Computed values

DD-PBE0 on HSE06 geometries predicts that interstitial H next to interstitial O in α-quartz SiO2 [P3221] (charge 0, spin 1/2, about C1 symmetry, nucleus: O with 2 Si at 1.60 to 1.61 Å, 2.32 Å from the atom with the most spin) has an isotropic hyperfine interaction with the oxygen-17 nucleus of -32.7 MHz, a uniaxial hyperfine constant b of the oxygen-17 nucleus (A∥ = a + 2b) of -9.83 MHz, a ¹⁷O nuclear quadrupole coupling e²Qq/h of -5.81 MHz and a spin density integrated over the atom's Voronoi cell of 0.051 electrons. PBEsol on HSE06 geometries predicts that substitutional phosphorus on the oxygen site (PO) in IGZO (InGaZnO4) [P2/m] (Ga and Zn ordered in rows, charge 0, spin 1/2, on the O site with 2 Ga and 2 Zn at a mean 2.03 Å, about Cs symmetry, nucleus: O with 1 Ga at 1.90 Å and 3 In at 2.18 to 2.24 Å, 3.09 Å from the atom with the most spin, mean of 2 alike) (remark: this charge is never the stable one) has an isotropic hyperfine interaction with the oxygen-17 nucleus of -11.0 MHz, a uniaxial hyperfine constant b of the oxygen-17 nucleus (A∥ = a + 2b) of -3.56 MHz, a ¹⁷O nuclear quadrupole coupling e²Qq/h of -1.61 MHz and a spin density integrated over the atom's Voronoi cell of 0.025 electrons. PBEsol on HSE06 geometries predicts that Fe on Ti's site in rutile TiO2 [P42/mnm] (charge -2, spin 2, about D2h symmetry, nucleus: O with 2 Ti at 1.86 Å and 1 Fe at 2.10 Å, 2.1 Å from the atom with the most spin, mean of 4 alike) has an isotropic hyperfine interaction with the oxygen-17 nucleus of -9.01 MHz, a uniaxial hyperfine constant b of the oxygen-17 nucleus (A∥ = a + 2b) of -1.60 MHz, a ¹⁷O nuclear quadrupole coupling e²Qq/h of 0.95 MHz and a spin density integrated over the atom's Voronoi cell of 0.054 electrons. PBEsol on HSE06 geometries predicts that C on O's site next to F on O's site in monoclinic HfO2 [P21/c] (charge +2, spin 1/2, on the O site with 3 Hf at a mean 2.08 Å and the O site with 3 Hf at a mean 2.08 Å, about C1 symmetry, nucleus: O with 4 Hf at 2.12 to 2.25 Å, 3.19 Å from the atom with the most spin) has an isotropic hyperfine interaction with the oxygen-17 nucleus of -5.54 MHz, a uniaxial hyperfine constant b of the oxygen-17 nucleus (A∥ = a + 2b) of -2.26 MHz, a ¹⁷O nuclear quadrupole coupling e²Qq/h of -0.84 MHz and a spin density integrated over the atom's Voronoi cell of 0.020 electrons. DD-PBE0 on HSE06 geometries gives substitutional fluorine on the oxygen site (FO) in sapphire (aluminum oxide) (charge 0, spin 1/2, about C2 symmetry, nucleus: O with 4 Al at 1.82 to 2.03 Å, 1.99 Å from the atom with the most spin, mean of 2 alike) (remark: this charge is never the stable one) an isotropic hyperfine interaction with the oxygen-17 nucleus of -157 MHz, a uniaxial hyperfine constant b of the oxygen-17 nucleus (A∥ = a + 2b) of -10.3 MHz, a ¹⁷O nuclear quadrupole coupling e²Qq/h of 2.09 MHz and a spin density integrated over the atom's Voronoi cell of 0.091 electrons. DD-PBE0 on HSE06 geometries predicts that a vacancy of O next to a vacancy of O in cubic Y2O3 [Ia-3] (charge -1, spin 1/2, about C2 symmetry, nucleus: O with 4 Y at 2.22 to 2.34 Å, 2.34 Å from the atom with the most spin, mean of 2 alike) has an isotropic hyperfine interaction with the oxygen-17 nucleus of -6.41 MHz, a uniaxial hyperfine constant b of the oxygen-17 nucleus (A∥ = a + 2b) of -2.41 MHz, a ¹⁷O nuclear quadrupole coupling e²Qq/h of -1.09 MHz and a spin density integrated over the atom's Voronoi cell of 0.052 electrons. DD-PBE0 on HSE06 geometries predicts that interstitial O in wurtzite ZnO [P63mc] (charge +1, spin 1/2, about C1 symmetry, nucleus: O with 1 O at 1.32 Å and 2 Zn at 2.07 Å, part of the defect and with the most spin, mean of 2 alike) has an isotropic hyperfine interaction with the oxygen-17 nucleus of -37.3 MHz, a uniaxial hyperfine constant b of the oxygen-17 nucleus (A∥ = a + 2b) of -78.4 MHz, a ¹⁷O nuclear quadrupole coupling e²Qq/h of 15.1 MHz and a spin density integrated over the atom's Voronoi cell of 0.433 electrons. PBEsol on HSE06 geometries predicts that substitutional nitrogen on the oxygen site (NO) in beta-gallium(III) oxide (charge +2, spin 1/2, on the O site with 3 Ga at a mean 1.91 Å, about C1 symmetry, nucleus: O with 1 N at 1.35 Å and 1 Ga at 1.96 Å, 1.35 Å from the atom with the most spin) has an isotropic hyperfine interaction with the oxygen-17 nucleus of -14.0 MHz, a uniaxial hyperfine constant b of the oxygen-17 nucleus (A∥ = a + 2b) of -44.2 MHz, a ¹⁷O nuclear quadrupole coupling e²Qq/h of -10.3 MHz and a spin density integrated over the atom's Voronoi cell of 0.259 electrons.